Task: estimate the PET-OMat-S (machine-learned potential) result for SnGe4Te5 (space group Cm).
Answer: G$_H$ 17.98 GPa, isotropic Young's modulus in the Voigt–Reuss–Hill (VRH) scheme 44.93 GPa, Poisson's ratio ν$_H$ in the Hill approximation 0.249, longitudinal wave velocity of the polycrystalline aggregate 3.018 km s⁻¹, shear sound speed (polycrystalline) 1.744 km s⁻¹ and Debye temperature Θ$_D$ from the average sound velocity 186.7 K

Task: estimate the PET-OMat-S (machine-learned potential) result for Ca1 Li1 Pt1 Sr1 (space group Cm).
Answer: G$_H$ 12.74 GPa, isotropic Young's modulus in the Voigt–Reuss–Hill (VRH) scheme 31.90 GPa, Γ-point frequency of the computational cell's topmost phonon branch 417.0 cm⁻¹, enthalpy of mixing ΔH$_{mix}$ from the R3m end members Sr$_2$PtLi and Ca$_2$PtLi 3.352 meV per atom, Poisson's ratio ν$_H$ in the Hill approximation 0.252 and longitudinal wave velocity of the polycrystalline aggregate 2.917 km s⁻¹

Task: estimate the PET-OMat-S (machine-learned potential) result for Au2 Mg1 Mn1 (space group Fm-3m).
Answer: G$_H$ 25.01 GPa, isotropic Young's modulus in the Voigt–Reuss–Hill (VRH) scheme 69.03 GPa, single-crystal elastic constant C11 103.7 GPa, single-crystal elastic constant C12 91.76 GPa, single-crystal elastic constant C44 57.83 GPa and Poisson's ratio ν$_H$ in the Hill approximation 0.380

Task: estimate the EAM (force field) result for Co2 Ni7 (space group P-31m).
Answer: G$_H$ 80.12 GPa, isotropic Young's modulus in the Voigt–Reuss–Hill (VRH) scheme 209.2 GPa, single-crystal elastic constant C11 312.7 GPa, single-crystal elastic constant C12 125.2 GPa, single-crystal elastic constant C13 100.1 GPa and single-crystal elastic constant C33 336.2 GPa

Task: estimate the PBEsol result for Cl1 H2 K3 (space group P-3m1).
Answer: G$_H$ 9.89 GPa, isotropic Young's modulus in the Voigt–Reuss–Hill (VRH) scheme 24.33 GPa, single-crystal elastic constant C11 26.68 GPa, single-crystal elastic constant C12 8.71 GPa, single-crystal elastic constant C13 9.39 GPa and single-crystal elastic constant C33 26.64 GPa

Q: What does r²SCAN give for Pb3 S1 Se2 (space group Cmcm)?
A: The G$_H$ is 24.72 GPa, the isotropic Young's modulus in the Voigt–Reuss–Hill (VRH) scheme is 63.98 GPa, the enthalpy of mixing ΔH$_{mix}$ from the P63/mmc end members PbS and PbSe is 5.016 meV per atom, the Poisson's ratio ν$_H$ in the Hill approximation is 0.294, the longitudinal wave velocity of the polycrystalline aggregate is 3.303 km s⁻¹ and the shear sound speed (polycrystalline) is 1.783 km s⁻¹.

Q: What does SevenNet-l3i5 (machine-learned potential) give for C2 Co3 Cr4 Ir1 (space group Cm)?
A: The G$_H$ is 65.66 GPa, the isotropic Young's modulus in the Voigt–Reuss–Hill (VRH) scheme is 179.6 GPa, the Γ-point frequency of the computational cell's topmost phonon branch is 718.7 cm⁻¹, the enthalpy of mixing ΔH$_{mix}$ from the R-3m end members Cr$_2$Ir$_2$C and Cr$_2$Co$_2$C is -1.874 meV per atom, the Poisson's ratio ν$_H$ in the Hill approximation is 0.368 and the longitudinal wave velocity of the polycrystalline aggregate is 5.769 km s⁻¹.

Task: estimate the PBEsol result for Hg1 Mg2 S4 Zn1 (space group R3m).
Answer: G$_H$ 19.41 GPa, isotropic Young's modulus in the Voigt–Reuss–Hill (VRH) scheme 52.72 GPa, single-crystal elastic constant C11 92.02 GPa and single-crystal elastic constant C12 46.19 GPa